* a-InGaZnO4 obtained at a quenching rate of 3 K ps⁻¹, O atom (bonded to 1 In, 1 Ga and 1 Zn; to 1 Ga and 2 Zn without the defect; 3.86 Å from the defect) at interstitial H (charge +1; as a hydroxyl; nearest metals Ga at 2.4 Å, In at 2.6 Å, Zn at 2.7 Å, Zn at 2.7 Å and Ga at 2.9 Å): r²SCAN (remark: not checked against measurements; a learned potential made the glass; without the cell's charged background, about 0.2 eV higher per unit of positive charge; with the core hole its sign may differ) O 1s XPS binding energy shift (initial-state approximation) referenced to the mean of all O sites in the defect-free film -0.04 eV, defect-induced initial-state shift in the O 1s binding energy of the same atom 0.69 eV